First-principles data

r2SCAN+rVV10 predicts that the etch step (*O)Si(OH)3 + H2O(g) → *OH + Si(OH)4(g) (H2O breaking the last Si-O back bond; once the site has reacted with 2 H2O) on a-SiO₂ (4.1 OH/nm²) (scission of the 1.63 Å bond at the Si with starting Si-O bonds of 1.62, 1.63, 1.63 and 1.63 Å, in-plane cell area 1.45 nm²) (remark: one patch of a glass that a learned potential made; one site of one small amorphous model; the surface is metastable, as it has a lower form) has a slab HOMO energy vs. vacuum before the reaction step of -7.85 eV, an E_LUMO (slab, before reaction, vs. vacuum) of -1.60 eV and a dipole change Δμ per cell along the outward surface normal (TS minus starting surface) of -0.04 e Å.

HSE06//r2SCAN+rVV10 predicts that OH-covered amorphous HfO₂ (6.7 nm⁻²) at a HCl coverage of 0.8 nm⁻² (1.20 nm² surface cell) (remark: a rebuilt layer, which a real surface needn't reach; one patch of a glass that a learned potential made) has a HOMO level of the slab relative to vacuum of -6.71 eV and an absolute conduction band edge energy of the slab (vacuum scale) of -1.42 eV.

r2SCAN+rVV10 predicts that the etch step (*Si)2(*SiCl)SiCl + MeOH(g) → (*Si)2(*SiCl)Si(OCH3) + HCl(g) (MeOH replacing Cl) on Si(100)-2×1 with the dangling bond of every dimer atom saturated by one Cl (1.18 nm² surface cell) (remark: its k-points omit Γ, so the gap may be too wide) has a slab HOMO energy vs. vacuum before the reaction step of -6.21 eV, an E_LUMO (slab, before reaction, vs. vacuum) of -4.71 eV and a highest occupied energy level of the slab relative to vacuum after the reaction step and removal of any gaseous product of -5.91 eV.

r2SCAN+rVV10 predicts that the etch step (*Ge)(*GeH)(*Si)Si(OH) + H2O(g) → (*Ge)(*GeH)Si(OH)2 + *SiH (H2O breaking the Si-Si back bond) on Si₀.₅Ge₀.₅(100) surface with OH on the Si atom and H on the Ge atom of every dimer, on alternating sides of the dimer row (initial coordination shell of Si: O at 1.66 Å, Si at 2.36 Å, two Ge at 2.40 and 2.47 Å, rupture of the 2.36 Å bond, supercell area 1.22 nm²) (remark: its k-points omit Γ, so the gap may be too wide; one random arrangement of the alloy) has a slab HOMO energy vs. vacuum before the reaction step of -4.73 eV and an E_LUMO (slab, before reaction, vs. vacuum) of -3.24 eV.

r2SCAN+rVV10 predicts that the etch step (*N)3Si(NH2) + HF(g) → (*N)3SiF + NH3(g) (HF replacing NH2, with a neighbouring group of the surface as the proton's relay) on amorphous Si₃N₄ functionalized with NH₂ (4.3/nm²) and NH (4.3/nm²) (scission of the 1.73 Å bond at the Si with starting Si-N bonds of 1.73, 1.73, 1.79 and 1.79 Å, in-plane cell area 1.16 nm²) (remark: one patch of a glass that a learned potential made; one site of one small amorphous model; the surface is metastable, as it has a lower form) has a slab HOMO energy vs. vacuum before the reaction step of -4.52 eV and an E_LUMO (slab, before reaction, vs. vacuum) of -0.78 eV.